crystal & space group & theory & largest longitudinal piezoelectric stress constant [C/m²] & maximum longitudinal piezoelectric strain coefficient [pC/N] & highest shear-mode piezoelectric charge coefficient [pC/N] & magnitude of the hydrostatic piezoelectric strain constant [pC/N] & maximum longitudinal piezoelectric voltage coefficient [mV m/N] & maximum k_t² [%] \\
\hline
HP-bismuth trioxide & - & r2SCAN & 1.44 & 21.1 & 39.9 & 1.0 & 53.7 & 5.7 \\
diindium tritelluride & I4$_{1}$md & r2SCAN+rVV10 and r2SCAN & 0.11 & 4.5 & 10.0 & 1.0 & 62.3 & 0.5 \\